bixbyite In₂O₃, In-site vanadium, charge +1, spin 1/2, on the In site with 6 O at a mean 2.19 Å, about C2 symmetry, nucleus: In with 6 O at 2.11 to 2.38 Å, 3.39 Å from the atom with the most spin, mean of 2 alike by r2SCAN on HSE06 geometries => ¹¹⁵In nuclear quadrupole coupling constant -104 MHz, net spin within the atom's Voronoi cell 0.001 electrons
InGaZnO₄ (P2/m), defect pair of Zn-site Li and In-site W, Ga and Zn ordered in rows, charge 0, spin 1, on the In site with 6 O at a mean 2.19 Å, about C1 symmetry, nucleus: In with 6 O at 2.14 to 2.24 Å, 3.35 Å from the atom with the most spin by DD-PBE0 on HSE06 geometries (remark: sensitive to the k-mesh) => ¹¹⁵In nuclear quadrupole coupling constant 158 MHz, net spin within the atom's Voronoi cell 0.017 electrons